DD-PBE0 on HSE06 geometries predicts that the Li_{C} defect in carbon (Fd-3m) (charge -2, spin 1/2, about C3v symmetry, nucleus: C with 4 C at 1.53 to 1.55 Å, 5.19 Å from the atom with the most spin, mean of 3 alike) has a ¹³C isotropic hyperfine parameter a_iso of 7.35 MHz, a ¹³C anisotropic hyperfine parameter b (A∥ = a + 2b) of 1.13 MHz and a Voronoi spin population of the atom of 0.008 electrons.

hybrid DFT (HSE06) gives the Mg_{Si}–Ga_{Si} pair in 4H-carborundum (4H polytype, charge -1, spin 1, on the hexagonal site of Si and the quasi-cubic site of Si, about C1 symmetry, nucleus: C with 3 Si at 1.82 to 1.84 Å and 1 Mg at 2.10 Å, 3.33 Å from the atom with the most spin) (remark: the ground state is unsure) a ¹³C isotropic hyperfine parameter a_iso of 8.28 MHz, a ¹³C anisotropic hyperfine parameter b (A∥ = a + 2b) of 4.29 MHz, a Voronoi spin population of the atom of 0.091 electrons, a s-orbital spin population in the atom's PAW sphere of 0.004 electrons and a PAW-sphere p spin population of the atom of 0.051 electrons.

PBEsol on HSE06 geometries gives the Zr_{Hf}–C_{O} pair in o-hafnium(IV) oxide (Pca2₁) (charge -1, spin 1/2, on the O site with 4 Hf at a mean 2.18 Å, about C1 symmetry, nucleus: C with 3 Hf at 2.13 to 2.22 Å and 1 Zr at 2.19 Å, part of the defect and with the most spin) (remark: this charge is never the stable one; the electron may be partly the host's own) a ¹³C isotropic hyperfine parameter a_iso of 31.8 MHz, a ¹³C anisotropic hyperfine parameter b (A∥ = a + 2b) of 52.7 MHz and a Voronoi spin population of the atom of 0.608 electrons.